Computed values

At the r2SCAN+rVV10 level, Na3La2PuS6 in #12 shows a magnetization of 0.20 T.
In the lab, SrHfO3 (cubic perovskite, Pm-3m) shows a band gap of 6.1 eV. At the HSE06 level, SrHfO3 (strontium hafnate) in #63 shows a computed Eg of 5.61 eV.
According to r2SCAN, La5RhAu2 in #55 has a bulk elastic modulus of 48 GPa.
According to r2SCAN, La4Mg7Ge6 in C2/m has a volume-normalized absorption cross section of a small nanosphere in water (400–700 nm) of 12 μm²/μm³ and a volume-normalized absorption cross section of a small nanosphere in water (700–1350 nm) of 4.0 μm²/μm³.
At the r2SCAN level, Sc11Sb3O24 in #1 shows a valence-band separation Ev1 − Ev2 of 0.01 eV.
At the r2SCAN+rVV10 level, K3Ag2SnCl9 in #164 shows a volume-normalized absorption cross section of a small nanosphere in water (400–700 nm) of 8.7 μm²/μm³ and a volume-normalized absorption cross section of a small nanosphere in water (700–1350 nm) of 2.8 μm²/μm³.
At the r2SCAN level, V2MnIr3 in Cmmm shows a slope of ln(magnetic moment) vs. ln(volume) of 1.63 and a bulk modulus of elasticity of 251 GPa.
At the r2SCAN level, KEuP3O9 in #188 shows a hole mass parallel to the c-axis of 40 m_e.
According to r2SCAN, Eu3Au in Pnma has a slope of ln(magnetic moment) vs. ln(volume) of -0.01 and a bulk modulus of elasticity of 24.8 GPa.
According to r2SCAN, SrPdRuO6 in #149 has a lightness in the CIE L*a*b* color space of 57, an a* (CIELAB colour) of 1, a colour coordinate b* of 1 and a C* value in CIELAB color space of 1.
At the r2SCAN+U+rVV10 level, VOBr (vanadium(III) oxybromide) in #59 shows a number of 3d electrons per vanadium atom in filled states of 3.2, a centre of gravity of the occupied V 3d states with respect to the top of the valence band of -2.17 eV, a number of 2p electrons per oxygen atom in filled states of 5.0, a centre of gravity of the occupied O 2p states with respect to the top of the valence band of -4.42 eV, a number of 4p electrons per bromine atom in filled states of 5.4 and a centre of gravity of the occupied Br 4p states with respect to the top of the valence band of -2.68 eV.
At the r2SCAN+rVV10 level, Ag7Te5 in #12 shows a mean Ag Bader volume of 20.9 Å^3 and a mean Te Bader volume of 30.0 Å^3.
According to r2SCAN, SrRhZn3 in #12 has a plasma frequency of 3.95 eV, a root-mean-square Fermi velocity of 5.22 ×10⁵ m/s, a λ × ρ0 of 18.6 ×10⁻¹⁶ Ω m², a plasma frequency along the direction where it is lowest of 2.12 eV, a Drude plasma energy (maximum over directions) of 4.94 eV and a ρ0λ along the best axis of 13.1 ×10⁻¹⁶ Ω m².
According to r2SCAN+rVV10, Sr3TeSe2 in P-3m1 has an ab-plane effective electron mass of 0.38 m_e and a me* along c of 0.39 m_e.
At the r2SCAN level, IrPd5Al6 in Immm shows a ρλ along the worst axis of 13.1 ×10⁻¹⁶ Ω m².
At the r2SCAN+rVV10 level, K2AgRuBr6 in #166 shows a number of 4p electrons per bromine atom in filled states of 5.5 and a centre of gravity of the occupied Br 4p states with respect to the top of the valence band of -2.84 eV.